1. bilayer of BiTeBr (Te-Bi-Br from the bottom) on BiTeBr (Br-Bi-Te from the bottom) midway between AcB CbA and AcB AcB stacking, registry given bottom first, anions in caps: r2SCAN+rVV10 (remark: not checked against measurements) stacking energy relative to AcB CbA 15.03 meV per unit cell, interlayer spacing d (between the facing atomic planes) 3.452 Å